First-principles data

tetragonal Ca₂FeRuB₂ (#115) was studied in r2SCAN+rVV10, where its number of interstitial electrons per formula unit equals 0.40.
Within r²SCAN, Ba2ScMg3Sn4 (P-4m2) is found to have a computed Eg^SOC of 0.00 eV.
Within r2SCAN+rVV10, tetragonal B₅H₉ (#107) is found to have an average electron effective mass of 1.10 m_0.
CsCuHgF6 (Imma) was studied in r²SCAN, where its largest local spin moment inside an integration sphere equals 1.15 μ_B, its average spin splitting in the highest 1 eV of occupied states equals 0.029 eV, its average spin splitting in the lowest 1 eV of unoccupied states equals 0.013 eV and its energy of the most stable non-altermagnetic spin configuration with respect to the most stable altermagnetic one equals 1.4 meV per magnetic atom.
Within r2SCAN+rVV10, monoclinic Sr₁₂As₅N₂ (#12) (remark: metallic, and in good metals electrons carry most of the heat) is found to have a bulk modulus divided by modulus of rigidity of 2.19, a longitudinal acoustic velocity of 3.90 km/s, a transverse elastic wave velocity vt of 2.08 km/s, an average sound speed v_avg of 2.32 km/s, a Debye temp. of 216 K and a κph,min of 0.44 W/mK.
Within r²SCAN, SrPd2As2 (P4/nmm) is found to have an energy width ΔE of the hyperbolic window of 0.00 eV and a mean ε2 over 800–2500 nm (interband only, no Drude term) of 38.
Within r2SCAN+rVV10, monoclinic CuIn₂Se₄ (#12) is found to have a computed electronic band gap of 0.00 eV.
Within r2SCAN+U, tetragonal Tl₂NpI₂Cl₄ (#139) is found to have a magnetization M of 0.00 μ_B/atom.
TlIr(SO4)2 (P-3) was studied in r2SCAN shifted to the HSE06 gap, where its lowest photon energy with direct absorption coefficient α_dir ≥ 1 μm⁻¹ equals 4.37 eV, its computed optical absorption onset relative to Eg equals 0.05 eV, its lowest photon energy with direct absorption coefficient α_dir ≥ 10 μm⁻¹ equals 4.76 eV, its absorption coefficient at 589 nm from direct transitions equals 0.00 per μm and its η_max of an ideal 0.5 μm thick solar cell (direct transitions only) equals 0.0 %.
Within r2SCAN+U, tetragonal K₂CuF₄ (#139) is found to have a largest local spin moment inside an integration sphere of 0.80 μ_B.
Zr4NiCu (I422) was studied in r²SCAN, where its Ni quadrupolar coupling constant CQ (absolute value) equals 1.16 MHz, its highest pure quadrupole resonance frequency of nickel equals 0.578 MHz, its principal EFG component Vzz at the Cu site equals -0.19 ×10²¹ V/m², its EFG asymmetry parameter η at the Cu site equals 0.00, its Cu quadrupolar coupling constant CQ (absolute value) equals 1.00 MHz and its highest pure quadrupole resonance frequency of copper equals 0.501 MHz.
orthorhombic TiCo₆Al₅ (#65) was studied in r²SCAN, where its magnetization M equals 0.00 μ_B/atom.
Within r2SCAN+rVV10, cubic Rb₃AsS₃ (#198) is found to have a formation energy from the elements of -1.12 eV/atom.
Within r²SCAN, monoclinic MgSn (#12) is found to have an average volume per atom of 23.9 Å³ per atom.
Within r²SCAN, hexagonal Tl₅Pu₃O₁₂ (#189) is found to have a magnetization of 0.16 T and a DOS spin polarization at EF of 100 %.
monoclinic C₄H₁₀N₄S₂ (#14) was studied in r2SCAN+rVV10 shifted to the HSE06 gap, where its lowest photon energy with direct absorption coefficient α_dir ≥ 1 μm⁻¹ equals 5.75 eV, its computed optical absorption onset relative to Eg equals 0.04 eV, its lowest photon energy with direct absorption coefficient α_dir ≥ 10 μm⁻¹ equals 5.83 eV, its absorption coefficient at 589 nm from direct transitions equals 0.00 per μm and its η_max of an ideal 0.5 μm thick solar cell (direct transitions only) equals 0.0 %.